Computed values

DFT-r2SCAN predicts that an O atom (bonded to 1 In and 3 Ga; 3.59 Å from the defect) at an O vacancy (charge +2; the missing O was bonded to 1 In and 2 Ga; nearest metals Ga at 2.5 Å, In at 2.7 Å, In at 3.4 Å, Ga at 3.6 Å and Ga at 3.7 Å) in amorphous In-Ga mixed oxide with a molar In-to-Ga ratio of 1:5 (remark: not checked against measurements; a learned potential made the glass; includes a lasting rearrangement of the glass; without the cell's charged background, about 0.2 eV higher per unit of positive charge; with the core hole its sign may differ) has a ΔE_B(O 1s, initial state) with respect to the pristine-film O average of 0.81 eV and an initial-state oxygen 1s core-electron binding energy minus that of the same atom without the defect of 0.22 eV.

DFT-r2SCAN predicts that a Zn atom (bonded to 3 O and 1 H; to 4 O without the defect; 2.09 Å from the defect) at an O vacancy holding one H (charge +1; as H on metal; the missing O was bonded to 4 Zn; nearest metals Zn at 1.9 Å, Zn at 2.0 Å, Zn at 2.1 Å, Zn at 2.1 Å and Zn at 3.5 Å) in amorphous In-Zn oxide (In:Zn = 1:5) (remark: such values missed their lab check; a learned potential made the glass; the sign means little, as η is near 1) has a ⁶⁷Zn quadrupole coupling constant (C_Q) of -43.3 MHz and an EFG asymmetry parameter η of 0.94.

r²SCAN+rVV10 with PBEsol's Born charges and ε∞ predicts that a perovskite BaTiO3 supercell of 8 formula units with 1 Ba replaced by La and another 1 by Na (stress-free monoclinic cell (Cm), most stable ordering examined, a ≤ b ≤ c in pseudocubic notation, constant-strain values for one domain at 0 K) (remark: this method missed its lab check; seems to include a switch that may be irreversible; the cell is polar, so this may be a frozen ferroelectric's response) has an a-axis large-signal dielectric constant κ for a ±1 MV/cm field swing of 255, a change in a-axis polarization from 0 to 1 MV/cm for the field polarity with the smaller response of 7.69 μC cm⁻² and a stored energy density at 1 MV/cm along a (stiffer field polarity) of 3.36 J/cm³.

rev-vdW-DF2 gives the reaction SiH2I2* → SiH2I* + I* on Si-terminated tetragonal MoSi2(112) precovered with 2.4 (CH3)3CN per nm² (1.65 nm² cell) (remark: not checked against measurements) a reaction energy for separately adsorbed reactants and products of -1.00 eV.

r²SCAN+rVV10 gives substitutional La on the Mo site in freestanding 2H-MoTe2 monolayer (remark: not checked against measurements) a formation energy when neutral (from double-hcp La and bcc Mo) of -0.21 eV.

DFT-r2SCAN gives a Pt interstitial (Pt_{i}) in ordered Ga0.875Al0.125As (F-43m) (atomically ordered alloy) a nearest-neighbour Pt–As distance, charge state +1 of 2.48 Å and a nearest-neighbour Pt–Ga distance, charge state 0 of 2.42 Å.

LAK ΔSCF on r²SCAN geometries gives an O atom (neighbours Ga at 1.96 Å (which has 5 O), Zn at 1.98 Å (4 O), Zn at 2.13 Å (5 O), In at 2.14 Å (6 O); 2.62 Å from the defect) at interstitial H (charge -1; as H on metal; nearest metals Ga at 1.6 Å, In at 2.6 Å, Ga at 2.7 Å, Zn at 2.7 Å and Ga at 2.8 Å) in amorphous In-Ga-Zn oxide (In:Ga:Zn = 2:1:1) (remark: not checked against measurements; a learned potential made the glass; usually not the lowest form at this charge; without the cell's charged background, about 0.2 eV higher per unit of positive charge) an O 1s chemical shift in binding energy, referenced to the average of all O sites in the defect-free film of -0.48 eV.

DFT-HSE06 predicts that F_N in an amorphous HfO2/amorphous SiO2 stack between TiN(001) electrodes with 1.7 excess O per nm² (in the electrode's outer plane at interface 1 (with the amorphous HfO2), at a site bonded to 5 Ti, 8.6×10¹³ per cm²) (remark: one site in one model; only its sign was checked against measurements) has a shift of the metal/oxide barrier for electrons (positive toward higher effective work function) of -0.09 eV.